DFT results

Pca2₁ HfO2 with 18.8% Cr on cation sites, compensated by vacancies on 4.69% of O sites, stress-free, one Hf26Cr6O61 SQS, monodomain, 1 = long axis, 3 = polarization direction with fluorite as the nonpolar reference by DFT (LDA) (remark: not checked against measurements) -> stiffness matrix element C11 307 GPa, stiffness matrix element C22 343 GPa, stiffness matrix element C33 340 GPa, stiffness matrix element C23 103 GPa, stiffness matrix element C13 96 GPa, stiffness matrix element C12 118 GPa
wurtzite Al0.75Sc0.25N alloyed with Y at 16.7% of the cation sites, (0001) film, biaxial strain ε = +2%, one Al28Sc12Y8N48 quasirandom cell, no domain walls by DFT-r2SCAN (remark: not checked against measurements) -> stiffness matrix element C11 250 GPa, stiffness matrix element C12 129 GPa, stiffness matrix element C13 121 GPa, stiffness matrix element C33 169 GPa, stiffness matrix element C44 103 GPa
HfO2 in the polar orthorhombic Pca2_1 phase, (001) thin film under 0% epitaxial strain, equal biaxial, single-domain, Cartesian 1 along the longest lattice vector, 3 along +P with fluorite as the zero of polarization by r2SCAN+rVV10 (remark: not checked against measurements) -> stiffness matrix element C11 414 GPa, stiffness matrix element C22 420 GPa, stiffness matrix element C33 408 GPa, stiffness matrix element C23 135 GPa, stiffness matrix element C13 121 GPa, stiffness matrix element C12 160 GPa
wurtzite GaN with In on 16.7% of the cation sites, (0001) film at 0% biaxial strain, one quasi-random Ga40In8N48 cell, single domain by r2SCAN+rVV10 (remark: not checked against measurements) -> stiffness matrix element C11 332 GPa, stiffness matrix element C12 133 GPa, stiffness matrix element C13 100 GPa, stiffness matrix element C33 362 GPa, stiffness matrix element C44 86 GPa
Pca2₁ ZrO2 with 3.12% Mg on cation sites, compensated by vacancies on 1.56% of O sites, stress-free, one Zr31MgO63 SQS, monodomain, 1 = long axis, 3 = polarization direction with fluorite as the nonpolar reference by DFT-PBEsol (remark: not checked against measurements) -> stiffness matrix element C11 346 GPa, stiffness matrix element C22 363 GPa, stiffness matrix element C33 362 GPa, stiffness matrix element C23 123 GPa, stiffness matrix element C13 108 GPa, stiffness matrix element C12 138 GPa
ZrO2:Te (Pca2₁, Te on 12.5% of cation sites), stress-free, one Zr28Te4O64 SQS, monodomain, 1 = long axis, 3 = polarization direction with fluorite as the nonpolar reference by DFT (LDA) (remark: not checked against measurements) -> stiffness matrix element C11 366 GPa, stiffness matrix element C22 351 GPa, stiffness matrix element C33 344 GPa, stiffness matrix element C23 128 GPa, stiffness matrix element C13 125 GPa, stiffness matrix element C12 162 GPa
Hf0.5Zr0.5O2:Ce (Pca2₁, Ce on 6.25% of cation sites), (111)-oriented film, ε = -3% (biaxial), one Hf15Zr15Ce2O64 special quasirandom structure, monodomain, x1 along the long cell axis, x3 along P referenced to fluorite by DFT (LDA) (remark: not checked against measurements) -> stiffness matrix element C11 452 GPa, stiffness matrix element C22 420 GPa, stiffness matrix element C33 380 GPa, stiffness matrix element C23 151 GPa, stiffness matrix element C13 165 GPa, stiffness matrix element C12 205 GPa
wz-AlN:Zn,Si with 16.7% Zn and 16.7% Si as percentages of all cation sites, unstressed single-domain crystal, disorder represented by a single Al32Zn8Si8N48 quasirandom cell by DFT (LDA) (remark: not checked against measurements) -> stiffness matrix element C11 379 GPa, stiffness matrix element C12 141 GPa, stiffness matrix element C13 112 GPa, stiffness matrix element C33 383 GPa, stiffness matrix element C44 105 GPa
polar orthorhombic (Pca21) ZrO2 with N on 3.12% of the anion sites and compensating vacancies on 1.56% of the O sites, (001) film at +2% biaxial strain, Zr32O61N2 cell, single domain, axis 1 the long one and 3 along the polarization as counted from fluorite by DFT-r2SCAN (remark: not checked against measurements) -> stiffness matrix element C11 233 GPa, stiffness matrix element C22 354 GPa, stiffness matrix element C33 356 GPa, stiffness matrix element C23 110 GPa, stiffness matrix element C13 68 GPa, stiffness matrix element C12 68 GPa
ZrO2:Ti (Pca2₁, Ti on 18.8% of cation sites), stress-free, one Zr26Ti6O64 SQS, monodomain, 1 = long axis, 3 = polarization direction with fluorite as the nonpolar reference by DFT (LDA) (remark: not checked against measurements) -> stiffness matrix element C11 332 GPa, stiffness matrix element C22 372 GPa, stiffness matrix element C33 357 GPa, stiffness matrix element C23 116 GPa, stiffness matrix element C13 89 GPa, stiffness matrix element C12 125 GPa
wz-Al0.67Sc0.33N:Zn,Ti with 8.33% Zn and 8.33% Ti as percentages of all cation sites, unstressed single-domain crystal, disorder represented by a single Al24Sc16Ti4Zn4N48 quasirandom cell by DFT-PBEsol (remark: not checked against measurements) -> stiffness matrix element C11 278 GPa, stiffness matrix element C12 153 GPa, stiffness matrix element C13 135 GPa, stiffness matrix element C33 134 GPa, stiffness matrix element C44 94 GPa
wurtzite GaN alloyed with Sc at 50% of the cation sites, (0001) film, biaxial strain ε = -3%, one Ga24Sc24N48 quasirandom cell, no domain walls by DFT-PBEsol (remark: not checked against measurements) -> stiffness matrix element C11 268 GPa, stiffness matrix element C12 154 GPa, stiffness matrix element C13 133 GPa, stiffness matrix element C33 223 GPa, stiffness matrix element C44 57 GPa